Crystal  Case  Theory  Remark  Shortest Sb-Sb bond length in the cluster [Å]  Distance to the nearest surface O atom [Å]  Cluster net charge from Bader analysis [e]  m_s of the cluster (Hirshfeld, net) [μB]  Binding energy of the cluster to the surface, relative to the free cluster in the same frozen geometry (positive if bound) [eV]
Sb_6 on clean RuO2(110)  energetically preferred flat adsorption geometry  DFT (PBEsol)  the slab's magnetism may be an artefact  2.89  2.03  3.66  0.0  10.52